{"formula": "Sr2YAsO6", "sg": "R-3", "case": "neutral O vacancy, 30-atom simulation cell, with respect to the elemental phases", "xc": "SevenNet-0 (machine-learned potential)", "formation energy E_f [eV]": 4.19}
{"formula": "Au4Ag7Sb", "sg": "C2/m", "case": "neutral N interstitial, 36-atom simulation cell, with respect to the elemental phases", "xc": "PET-OMat-S (machine-learned potential)", "formation energy E_f [eV]": 2.92}
{"formula": "SrIr2GaSn", "sg": "P4/nmm", "case": "neutral C interstitial, 30-atom simulation cell, with respect to the elemental phases", "xc": "r2SCAN+SOC", "remark": "doubtful: it includes the strain energy of another functional's geometry", "formation energy E_f [eV]": 1.87}
{"formula": "Al3BN2P2", "sg": "P3m1", "case": "neutral N vacancy (next to 1 B), 32-atom simulation cell, with respect to the elemental phases", "xc": "MACE-MPA-0 (machine-learned potential)", "formation energy E_f [eV]": 3.74}
{"formula": "CuInSn2", "sg": "P4/mmm", "case": "neutral In vacancy, 32-atom simulation cell, with respect to the elemental phases", "xc": "MACE-MPA-0 (machine-learned potential)", "formation energy E_f [eV]": 0.24}
{"formula": "La4PoTe3", "sg": "Pm-3m", "case": "neutral La vacancy (next to 6 Te), 32-atom cell, from the pure elements", "xc": "GGA-PBEsol", "remark": "doubtful", "formation energy E_f [eV]": 1.94}
{"formula": "ZnInGaSe3Te", "sg": "P1", "case": "neutral Zn interstitial, 35-atom cell, from the pure elements", "xc": "r2SCAN+rVV10", "formation energy E_f [eV]": 2.00}
{"formula": "Pd9Al2Bi", "sg": "P4/mmm", "case": "neutral Pd-on-Al antisite, 48-atom cell, from the pure elements", "xc": "r2SCAN+D3(BJ)-ATM+SOC", "remark": "doubtful: it includes the strain energy of another functional's geometry", "formation energy E_f [eV]": 2.46}